Simulation summary

DFT-r2SCAN gives Nb4ReMo in Cmmm (at 4.5 GPa) a maximum distance from Mo to its first-shell neighbors of 2.754 Å and a relative volume change of -1.939 %. DFT-PBEsol gives AsGaO2S in P4mm a CBM effective mass of 0.25 m_e.